First-principles data

When a two-dimensional crystal of NbMo2S5Se in Cm (2 layers) is calculated with r²SCAN+D3(BJ), the mean nearest-neighbor separation is 2.421 angstrom, the z_max − z_min of the atomic positions is 9.370 angstrom and the average spacing between adjacent layers is 6.101 angstrom.

When the (001) surface of BaLa2SnO6 in P21/c (13.1 Å film) is calculated with HSE06 hybrid DFT, the mean nearest-neighbor separation is 2.172 angstrom, the slab thickness between the outermost nuclei is 12.60 angstrom and the separation of the closest pair of atoms is 2.023 angstrom.

We ran DFT (PBEsol) on a (001)-oriented film of HfGe (about 10 Å thick, with Ni for the outermost Ge) and found that its mean nearest-neighbor separation is 2.550 angstrom, its z_max − z_min of the atomic positions is 7.445 angstrom and its dNN between a substituted site and the rest of the film is 2.418 angstrom.

We ran DFT (PBEsol) on a (110) film of YZr2Ga (about 8 Å thick (on the ordered crystal's own axes), with Ta for the outermost Zr) and found that its mean nearest-neighbor separation is 2.798 angstrom, its z_max − z_min of the atomic positions is 7.151 angstrom and its dNN between a substituted site and the rest of the film is 2.574 angstrom.

We ran r2SCAN meta-GGA on BaNiCu2(11-20) in R-3m (6.2 Å film) and found that its mean nearest-neighbor separation is 2.537 angstrom, its slab thickness between the outermost nuclei is 4.837 angstrom and its separation of the closest pair of atoms is 2.353 angstrom.

When Fe4CoPt2Ni(110) in P4mm (3.8 Å film) is calculated with r2SCAN meta-GGA, the mean nearest-neighbor separation is 2.460 angstrom, the slab thickness between the outermost nuclei is 2.136 angstrom and the separation of the closest pair of atoms is 2.359 angstrom.

We ran r2SCAN meta-GGA on the (100) surface of W2P3 in C2/m (10.4 Å film) and found that its mean nearest-neighbor separation is 2.412 angstrom, its slab thickness between the outermost nuclei is 8.756 angstrom and its separation of the closest pair of atoms is 2.251 angstrom.

When Mn3Pt2Ni5(110) in Pmmm (8.4 Å film) is calculated with r2SCAN meta-GGA, the mean nearest-neighbor separation is 2.495 angstrom, the slab thickness between the outermost nuclei is 6.636 angstrom and the separation of the closest pair of atoms is 2.439 angstrom.